DFT results

Q: What does MACE-MPA-0+D3(BJ) (machine-learned potential) give for GaAlN2 (Cm)?
A: The atomic volume is 11 Å³/atom.

Q: What does AM05 give for TiTa (#123)?
A: The density of states within about 0.2 eV of the Fermi energy is 1.554 states/eV per atom.

Task: estimate the DFT (PBEsol) result for a sheet of WSSe (+4% uniaxial strain along a shortest lattice vector, other dimensions held).
Answer: electron affinity 3.9 eV

Task: estimate the DFT (PBE) result for ZrTaN2 (P-6m2).
Answer: a-axis lattice constant 3.063 angstrom, c 5.584 angstrom, ρ 10.98 g/cc, avg. NN distance rNN 2.232 angstrom, min. Zr–1NN distance 2.297 angstrom and largest Zr–ligand distance in the first coordination shell 2.297 angstrom

Task: estimate the MACE-MPA-0 (machine-learned potential) result for SrSnZr2O6 (#25).
Answer: G_Hill 50.42 GPa and modulus of elasticity (Hill average) 132.6 GPa

Q: What does DFT (r2SCAN) give for Ge2SeTe (#123) (under an applied pressure of 1.5 GPa)?
A: The atomic volume is 24 Å³/atom.

Q: What does DFT (r2SCAN) give for HfPtSe2Te2 (P2/m)?
A: The a-axis lattice constant is 6.447 angstrom, the b-axis length is 3.863 angstrom, the c is 6.502 angstrom, the ρ is 8.068 g/cc, the avg. NN distance rNN is 2.642 angstrom and the lattice parameter β (conventional cell) is 90.61 °.

Q: What does PET-OMat-S (machine-learned potential) give for YSc2B3N6 (#5) (remark: without LO-TO splitting)?
A: The ω_max(Γ) is 1651 cm^-1.